DFT results

Formula & Space group & Case & Functional & Remark & Result \\
\hline
cubic Ra$_2$CuPoO$_6$ & No. 225 & antimony at the polonium position, 1 of 4 replaced & HSE06 & - & density of states within about 0.4 eV of the Fermi energy 0.232 states/eV per atom \\
cubic LiZrNiIn & No. 216 & neutral nickel vacancy defect, 32-site supercell, all Δμ = 0 relative to the elemental phases & AM05 & doubtful: it includes the strain energy of another functional's geometry & E$_f$ 2.7 eV \\
monoclinic Ta$_5$W$_2$VC$_8$ & No. 8 & neutral tungsten vacancy defect (site 1 of 2), 48-atom supercell & r²SCAN & - & mean radial displacement of the defect's first coordination shell (positive outward) 0.006 Å; maximum host-atom displacement 0.343 Å \\
beta1-Cu3Al & Fm-3m & Bi substituting for Al, 1 in 8 & PBEsol & - & density of states within about 0.4 eV of the Fermi energy 0.278 states/eV per atom \\
TiHf2NbO8 & P1 & neutral Hf interstitial, 36-atom cell, from the pure elements & LDA & doubtful: it includes the strain energy of another functional's geometry & E$_f$ 0.8 eV \\
chalcopyrite CdSnP2 & I-42d & Bi substituting for Cd, 1 in 8 & PET-OMAD-S (machine-learned potential) & - & substitution energy 1.4 eV \\
hexagonal V$_2$WB$_6$ & No. 191 & molybdenum at the vanadium position, 1 of 6 replaced & WC & - & density of states within about 0.4 eV of the Fermi energy 0.478 states/eV per atom \\
orthorhombic PtNi$_2$B & No. 63 & - & PBEsol & without LO-TO splitting & maximum zone-center phonon frequency (no LO-TO splitting) 577 1/cm \\
(1 1 1)-oriented cubic Mg$_6$Ga$_2$N surface & No. 225 & thickness t = 14.9 Å & r²SCAN & - & density of states within about 0.2 eV of the Fermi energy 0.431 states/eV per atom \\
(0 0 1)-oriented cotunnite-type manganese(II) fluoride surface & No. 62 & thickness t = 6.9 Å & HSEsol & not the ground state; doubtful: it includes the strain energy of another functional's geometry & surface energy γ 0.2 J m⁻² \\
tetragonal Y$_2$ScAlN$_4$ & No. 82 & germanium at the aluminum position, 1 of 4 replaced & LDA & doubtful & net spin magnetization integrated over the cell 0.001 Bohr magnetons; maximum local spin moment 0.000 Bohr magnetons \\
monoclinic PbGe$_3$STe$_2$Se & No. 8 & - & MGGAC & - & calculated band gap 0.7 eV \\